First-principles data

Formula; System; Method; Greatest force pulling the Br back [eV/Å]; Rise of the Br at the greatest force [Å]; Angle of its flight from the normal (as the Br comes clear) [degrees]; Kinetic energy of its lateral motion (as the Br comes clear) [eV]; Kinetic energy of the slab (as the Br comes clear) [eV]; Largest displacement in the slab (as the Br comes clear) [Å]
Si(100)-(2×1):H surface (one H per dimer atom) after substitution of Br for H at 1.7 sites/nm²; recoil ejection of Br from the surface, outermost Br coordinated to 1 Si of the surface, one run after a 4.947 eV kick straight out along the normal, lateral cell area 1.18 nm², 0 K; r2SCAN molecular dynamics; 2.23; 0.74; 19; 0.08; 0.39; 0.35